First-principles data

Calculations on orthorhombic Mg5AgZn2 (space group #69) with HSE06 yield an electronic DOS in a window of about ±0.4 eV centered on the Fermi energy of 0.276 states/eV per atom.

Calculations on a neutral La-on-Au antisite in La3Au2Cu4 (space group C2/m) (27-atom cell) with HSE03 yield an electronic DOS in a window of about ±0.4 eV centered on the Fermi energy of 0.649 states/eV per atom.

With r²SCAN, we obtain for the point defect V(Ge)^{0} in trigonal Ca3PdIn3Ge2 (space group #157) (27 atoms per supercell) an electronic DOS in a window of about ±0.4 eV centered on the Fermi energy of 0.306 states/eV per atom.

With HSE06, we obtain for V substituting for Mo in MoP2 (space group Cmc21) (1 in 12) an electronic DOS in a window of about ±0.4 eV centered on the Fermi energy of 0.155 states/eV per atom.

Calculations on the point defect Zr(Y) in hexagonal YScB4 (space group #191) (1-in-9 replacement) with r2SCAN+rVV10 yield an electronic DOS in a window of about ±0.4 eV centered on the Fermi energy of 0.280 states/eV per atom.

Calculations on monoclinic Ni3AlZn2Ga (space group #12) with BLYP yield an electronic DOS in a window of about ±0.4 eV centered on the Fermi energy of 0.467 states/eV per atom.

Calculations on the point defect Sr(Ba) in tetragonal NaBaNb2O6 (space group #123) (16.7% Sr doping) with MS-B86bl yield an electronic DOS in a window of about ±0.4 eV centered on the Fermi energy of 0.166 states/eV per atom.

With HSE06, we obtain for Pb substituting for Sb in Sc4CSb2 (space group I4/mmm) (1 in 10) an electronic DOS in a window of about ±0.4 eV centered on the Fermi energy of 0.608 states/eV per atom.